First-principles data

With r2SCAN+rVV10 shifted to the HSE06 gap, we obtain for YSbBr6 (#5) a static refractive index n(0) of 2.13, an ε∞ of 4.56, a real refractive index (589 nm) of 2.25, a Δn (long-wavelength limit) of 0.063, a birefringence (λ = 589 nm) of 0.079 and an Abbe number Vd of 12. With r2SCAN+U+rVV10, we obtain for CsTmMnBr6 (#149) a magnetic moment at the manganese sites with 4f moments omitted of 4.57 μ_B. With r2SCAN, we obtain for Lu2HfIr3 (#123) a theoretical E_gap of 0.00 eV. With r2SCAN, we obtain for La6Pd13Cd4 (#229) a free-carrier plasma energy without interband screening of 2.61 eV, a lowest plasmon excitation energy of 10.77 eV, a solar absorptance αs (opaque) of 46 %, a T_lum (film thickness 10 nm) of 26 % and an interband ε2 averaged over 800–2500 nm of 35. With r2SCAN, we obtain for YNi2Ga5 (#71) a real part of the dielectric constant at a wavelength of 633 nm of 1.7 and an ε2 at 633 nm of 26. With r2SCAN, we obtain for the 121Sb Mössbauer spectrum of BaZnSbF7 (P21/c) an isomer shift (IS) at the Sb site relative to InSb of -8.94 mm/s, an eQV_zz(Sb) of 9.89 mm/s, a Vzz at the Sb nucleus of -22.6 ×10²¹ V/m² and a ηQ(Sb) of 0.24. With r2SCAN+rVV10, we obtain for KNaCuBr4 (#2) a net magnetic moment μ of 0.00 μ_B/atom. Calculations on ScMg2Ge (#123) with r2SCAN yield a PDOS(EF) of scandium 3d orbitals per eV per atom of Sc of 0.89, a PDOS(EF) of germanium 4s orbitals per eV per atom of Ge of 0.002 and a PDOS(EF) of germanium 4p orbitals per eV per atom of Ge of 0.13.